Simulation summary

monoclinic HfO2 (space group P21/c), Tc on Hf's site, net spin 3 μB at charge 0 and 2 μB at charge -1 | r²SCAN (remark: the host also self-traps holes; such values missed their lab check) | emission bandwidth at 0 K for hole capture by a center of charge -1: 0.50 eV
diamond cubic silicon, Ge<sub>i</sub> defect, μ<sub>tot</sub>(q = 0) = 0 μB, μ<sub>tot</sub>(q = -1) = 1 μB | DD-r²SCAN (remark: such values missed their lab check) | emission bandwidth at 0 K for hole capture by a center of charge -1: 0.08 eV
β-Si3N4 (space group P63/m), Sb on Si's site, net spin 0 μB at charge +1 and 1 μB at charge 0 | HSE (remark: one charge is never the lowest (negative U); such values missed their lab check) | FWHM at 0 K of the luminescence from electron capture by a centre of charge +1: 0.53 eV | emission bandwidth at 0 K for hole capture by a center of charge 0: 0.60 eV
4H-SiC (space group P63mc), Cl on C's site, on the hexagonal site of C, net spin 0 μB at charge +3 and 1 μB at charge +2, in a metastable form at charge +3 | HSE (remark: such values missed their lab check) | FWHM at 0 K of the luminescence from electron capture by a centre of charge +3: 0.26 eV | emission bandwidth at 0 K for hole capture by a center of charge +2: 0.45 eV